At the r2SCAN with the RPA's correction level, Sr2PtGe3 (Pmm2, no. 25) shows a mean energy of a set of vacancies with the RPA's correction of 1.38 eV.

According to HSE06, BaSrAl2Ge2N6 (Pc) has a calculated band gap of 4.13 eV.

According to r2SCAN, the (101) surface of Ta4Nb3WSi16 (P222) has a surface energy of 1.76 J/m².

At the r2SCAN+rVV10 level, AgP3O8 (P-1, no. 2) shows a density of 3.64 g/cm³, an energy above competing phases of 16 meV/atom and a cohesive energy of 5.00 eV/atom.

At the r2SCAN level, Tl2MoO6 (P2/c, no. 13) shows a volume of 13.3 Å³ per atom.

According to r2SCAN, Ca2Ni17 (R-3m, no. 166) has a formation energy of -0.04 eV per atom.

At the r2SCAN level, the (310) facet of Fe3Co4Si (Im-3m, no. 229) shows a surface energy of 2.85 J/m².

At the DD-r2SCANH with spin-orbit coupling level, RbGaH3 (P-1, no. 2) shows a calculated band gap of 5.64 eV.